Simulation summary

Compound  Functional  EGB [J/m^2]
second structural variant of the Σ5 (100) twist boundary in molybdenum  LDA (Quantum ESPRESSO, on a learned potential's structure, mesh ang: 41)  2.57